DFT results

DFT-PBEsol predicts that a slab cut parallel to the (100) plane of LaFeSi (about 8 Å thick (on the ordered crystal's own axes), with Y for the outermost La) has a density of states within about 0.2 eV of the Fermi energy of 0.832 states/eV per atom, a spin polarization near EF of -31.40 % and a largest on-site spin moment of 1.418 μ_B.
RPBE+D3 gives Na3N (space group P6/mmm) (remark: doubtful) a density of states within about 0.2 eV of the Fermi energy of 0.106 states/eV per atom.